Q: What does r2SCAN meta-GGA give for LaRh3 (space group R-3m)?
A: The plasma frequency along the a axis is 3.9 eV and the plasma frequency ωp along c is 3.3 eV.

Q: What does PBEsol+SOC give for LaPtAuGa2 (space group P4/nmm)?
A: The Drude plasma energy is 4.1 eV, the ⟨v_F²⟩^(1/2) is 0.47 ×10⁶ m/s, the D(EF) including both spins is 0.59 per eV per atom, the λe-ph is 0.73, the electron-phonon coupling parameter for transport is 0.77 and the phonon energy at 50% of the integrated transport EPC strength λtr is 7.2 meV.

Task: estimate the r2SCAN meta-GGA result for Rb2Hg7 (space group P-3m1).
Answer: Drude plasma energy 3.5 eV, ⟨v_F²⟩^(1/2) 0.70 ×10⁶ m/s, D(EF) including both spins 0.30 per eV per atom, λe-ph 0.92, electron-phonon coupling parameter for transport 0.90 and phonon energy at 50% of the integrated transport EPC strength λtr 2.7 meV

Q: What does DFT (PBEsol) give for Ni8Ge2B3 (space group Pmmn)?
A: The plasma frequency along the a axis is 3.0 eV, the ωp (E ∥ b) is 2.6 eV and the plasma frequency ωp along c is 2.8 eV.

Q: What does PBEsol+SOC give for SrPtSb (space group P-6m2)?
A: The Drude plasma energy is 4.7 eV, the ⟨v_F²⟩^(1/2) is 0.67 ×10⁶ m/s, the D(EF) including both spins is 0.49 per eV per atom, the λe-ph is 0.54, the electron-phonon coupling parameter for transport is 0.52 and the phonon energy at 50% of the integrated transport EPC strength λtr is 6.9 meV.

Task: estimate the r2SCAN meta-GGA result for LaMg7Zn5 (space group Imm2).
Answer: Drude plasma energy 4.5 eV, ⟨v_F²⟩^(1/2) 0.75 ×10⁶ m/s, logarithmic average phonon frequency ω_log 15 meV, λ-weighted rms phonon frequency √⟨ω²⟩ 19 meV, electron-phonon coupling constant λ times mean square phonon energy 90 meV² and phonon energy ħω where cumulative λ(ω) reaches λ/2 14 meV

Task: estimate the r2SCAN meta-GGA result for SrAuAl6 (space group P4/mmm).
Answer: Drude plasma energy 4.4 eV, ⟨v_F²⟩^(1/2) 0.80 ×10⁶ m/s, logarithmic average phonon frequency ω_log 20 meV, λ-weighted rms phonon frequency √⟨ω²⟩ 27 meV, electron-phonon coupling constant λ times mean square phonon energy 220 meV² and phonon energy ħω where cumulative λ(ω) reaches λ/2 27 meV

Task: estimate the r2SCAN meta-GGA result for ScTeS (space group Cmcm).
Answer: plasma frequency along the a axis 1.4 eV, ωp (E ∥ b) 1.5 eV and plasma frequency ωp along c 5.9 eV

Task: estimate the r2SCAN meta-GGA result for Sc3MgCu2 (space group P4/mmm).
Answer: plasma frequency along the a axis 4.4 eV and plasma frequency ωp along c 3.7 eV

Task: estimate the r2SCAN meta-GGA result for CoNiSi4 (space group R-3m).
Answer: Drude plasma energy 5.8 eV, ⟨v_F²⟩^(1/2) 0.99 ×10⁶ m/s, D(EF) including both spins 0.17 per eV per atom, λe-ph 0.22, electron-phonon coupling parameter for transport 0.21 and phonon energy at 50% of the integrated transport EPC strength λtr 36 meV

Task: estimate the PBEsol+SOC result for white tin (Sn).
Answer: Drude plasma energy 9.0 eV, ⟨v_F²⟩^(1/2) 1.34 ×10⁶ m/s, logarithmic average phonon frequency ω_log 7.8 meV, λ-weighted rms phonon frequency √⟨ω²⟩ 10 meV, electron-phonon coupling constant λ times mean square phonon energy 78 meV² and phonon energy ħω where cumulative λ(ω) reaches λ/2 8.6 meV

Q: What does r2SCAN meta-GGA give for NiPd3Si4 (space group P21/m)?
A: The Drude plasma energy is 5.1 eV, the ⟨v_F²⟩^(1/2) is 0.73 ×10⁶ m/s, the D(EF) including both spins is 0.26 per eV per atom, the λe-ph is 0.35, the electron-phonon coupling parameter for transport is 0.39 and the phonon energy at 50% of the integrated transport EPC strength λtr is 16 meV.

Task: estimate the r2SCAN meta-GGA result for Hf3Se2 (space group I4/mmm).
Answer: plasma frequency along the a axis 4.3 eV and plasma frequency ωp along c 1.1 eV

Q: What does r2SCAN meta-GGA give for MnP-type PdGe?
A: The Drude plasma energy is 5.2 eV, the ⟨v_F²⟩^(1/2) is 0.80 ×10⁶ m/s, the logarithmic average phonon frequency ω_log is 13 meV, the λ-weighted rms phonon frequency √⟨ω²⟩ is 15 meV, the electron-phonon coupling constant λ times mean square phonon energy is 75 meV² and the phonon energy ħω where cumulative λ(ω) reaches λ/2 is 13 meV.

Q: What does PBEsol+SOC give for Y2Au (space group Pnma)?
A: The plasma frequency along the a axis is 2.4 eV, the ωp (E ∥ b) is 2.2 eV and the plasma frequency ωp along c is 2.0 eV.

Task: estimate the PBEsol+SOC result for D022 TaNi3 (space group I4/mmm).
Answer: Drude plasma energy 4.3 eV, ⟨v_F²⟩^(1/2) 0.46 ×10⁶ m/s, D(EF) including both spins 0.38 per eV per atom, λe-ph 0.16, electron-phonon coupling parameter for transport 0.16 and phonon energy at 50% of the integrated transport EPC strength λtr 22 meV

Q: What does PBEsol+SOC give for ullmannite-type PdSbS?
A: The Drude plasma energy is 2.6 eV, the ⟨v_F²⟩^(1/2) is 0.32 ×10⁶ m/s, the D(EF) including both spins is 0.50 per eV per atom, the λe-ph is 0.40, the electron-phonon coupling parameter for transport is 0.39 and the phonon energy at 50% of the integrated transport EPC strength λtr is 17 meV.

Task: estimate the PBEsol+SOC result for MgPd6Bi (space group P4/mmm).
Answer: Drude plasma energy 3.5 eV, ⟨v_F²⟩^(1/2) 0.33 ×10⁶ m/s, D(EF) including both spins 0.69 per eV per atom, λe-ph 0.31, electron-phonon coupling parameter for transport 0.32 and phonon energy at 50% of the integrated transport EPC strength λtr 11 meV

Q: What does r2SCAN meta-GGA give for Hf2NbC3 (space group P-3m1)?
A: The plasma frequency along the a axis is 4.9 eV and the plasma frequency ωp along c is 4.7 eV.

Q: What does r2SCAN meta-GGA give for La2NiGa10 (space group I4/mmm)?
A: The plasma frequency along the a axis is 3.9 eV and the plasma frequency ωp along c is 2.0 eV.

Task: estimate the r2SCAN meta-GGA result for A15 Mo3Ga.
Answer: Drude plasma energy 4.3 eV, ⟨v_F²⟩^(1/2) 0.49 ×10⁶ m/s, D(EF) including both spins 0.45 per eV per atom, λe-ph 0.42, electron-phonon coupling parameter for transport 0.43 and phonon energy at 50% of the integrated transport EPC strength λtr 23 meV

Task: estimate the r2SCAN meta-GGA result for SrPd2P2 (space group I4/mmm).
Answer: Drude plasma energy 5.0 eV, ⟨v_F²⟩^(1/2) 0.68 ×10⁶ m/s, logarithmic average phonon frequency ω_log 12 meV, λ-weighted rms phonon frequency √⟨ω²⟩ 18 meV, electron-phonon coupling constant λ times mean square phonon energy 170 meV² and phonon energy ħω where cumulative λ(ω) reaches λ/2 10 meV

Q: What does PBEsol+SOC give for PdAu2Zn2 (space group R-3m)?
A: The Drude plasma energy is 6.6 eV, the ⟨v_F²⟩^(1/2) is 1.10 ×10⁶ m/s, the logarithmic average phonon frequency ω_log is 7.1 meV, the λ-weighted rms phonon frequency √⟨ω²⟩ is 11 meV, the electron-phonon coupling constant λ times mean square phonon energy is 35 meV² and the phonon energy ħω where cumulative λ(ω) reaches λ/2 is 7.0 meV.

Q: What does r2SCAN meta-GGA give for Sc2Ru12P7 (space group P-6)?
A: The Drude plasma energy is 2.0 eV, the ⟨v_F²⟩^(1/2) is 0.21 ×10⁶ m/s, the D(EF) including both spins is 0.52 per eV per atom, the λe-ph is 0.46, the electron-phonon coupling parameter for transport is 0.45 and the phonon energy at 50% of the integrated transport EPC strength λtr is 21 meV.